Simulation summary

Crystal & Symmetry & System & Method & Result \\
\hline
LiAgGeO3 & Pmm2 & +1% uniaxial strain along [001] & HSE06@PBE & calculated E_gap 1.96 eV \\
Ca2ZrTiO6 & P4/mmm & - & PBEsol & conduction-band effective mass 0.58 m_e \\